Within BEEF-vdW, on RPBE's structures, the (3 1 0) Be₂Zr₃B₄ surface (C2/m) is found to have an adsorption energy of H by BEEF-vdW of -1.24 eV, an adsorption energy of OH by BEEF-vdW of -2.57 eV and an adsorption energy of H less that of OH by BEEF-vdW of 1.33 eV. Within r2SCAN+U, Fe₅Ni₂Li₅O₁₂ (C2) is found to have a net moment of 0.00 μB per atom. ScZr2In (I4/mmm) was studied in r2SCAN+rVV10, where its density equals 6.38 g/cm³, its energy above competing phases equals 31 meV/atom, its cohesive energy equals 5.01 eV/atom and its states at Fermi level equals 0.73 per eV per atom. As measured, Bi3O4Cl (C2/c) has an optical gap of 2.79 eV (powder, indirect). Within GW (G0W0@r2SCAN), Bi₃O₄Cl (C2/c) (start: r²SCAN) is found to have a calculated band gap of 4.01 eV. Within r2SCAN meta-GGA, CaFe2O4-type La₂BaO₄ is found to have a density of 6.34 g/cm³, an energy above competing phases of -13 meV/atom and a cohesive energy of 6.47 eV/atom. CeIr2 (Fd-3m) was studied in GGA-PBEsol, where its energy of formation equals -0.72 eV per atom. The point defect Ti_Al in AlIn₇As₈ (F4̄3m) was studied in r2SCAN+rVV10, against HSE06's band edges, where its defect's donor level, below the conduction-band bottom equals 0.11 eV and its defect's deepest level, from the nearer band edge equals 0.11 eV. the (2 1 1) Pt₅Ni₄ surface (I4/mmm) was studied in r2SCAN meta-GGA, where its work function equals 4.82 eV. Within r2SCAN meta-GGA, the (011̄2) Cu₁₆PbCa₇S₁₆ surface (P3̄m1) is found to have a surface energy of 0.45 J/m². MgYGe (P6̄2m) was studied in DFT-LDA, where its energy of formation equals -0.67 eV per atom. Within r2SCAN meta-GGA, the (0 1 0) TiGeSi surface (Cmcm) is found to have a work function of 4.16 eV. Within r2SCAN meta-GGA, Y2Ni2In (Cmmm) is found to have a net moment of 0.00 μB per atom. Within r2SCAN meta-GGA, IrRh₅Hf₄ (C2/m) is found to have a volume of 16.4 Å³ per atom. SrAg2Au (I4/mmm) was studied in r2SCAN-L, where its density equals 9.14 g/cm³ and its states at Fermi level equals 0.37 per eV per atom. GaZnMn₂ (P4/mmm) was studied in r2SCAN meta-GGA, where its energy of formation equals -0.19 eV per atom. Within r2SCAN+rVV10, Cd₂HgTe₂Se (Cm) is found to have a net moment of 0.00 μB per atom.